Calculated properties

amorphous SiO2 surface at a coverage of 4.1 OH per nm², surface O atom (bonded to Si, and to Si of the adsorbate; 0.4 Å below the adsorbate-free surface's top heavy atom) beside the adsorbed product of the step O-Si(nPr)Cl2* + H2O → O-Si(nPr)Cl(OH)* + HCl (earlier: Si(nPr)Cl3 binds at O-H and loses Cl as HCl), coverage 0.69 per nm² by r2SCAN on r2SCAN+rVV10 geometries (remark: one small patch, and a learned potential made the glass; the surface is metastable, as it has a lower form; the product may have lower forms) -> Bader charge of O (ground state) -1.62 e, Bader charge of O (with the core hole, counting its charge) -0.91 e
bare monoclinic HfO2(-111), surface O atom (bonded to 2 Hf, and to Hf of the adsorbate; level with the adsorbate-free surface's top heavy atom) beside the adsorbed product of the step Hf(NEtMe)4 → Hf(NEtMe)3* + NEtMe*, coverage 0.76 per nm² by r2SCAN on r2SCAN+rVV10 geometries (remark: the product may have lower forms) -> Bader charge of O (ground state) -1.26 e, Bader charge of O (with the core hole, counting its charge) -0.77 e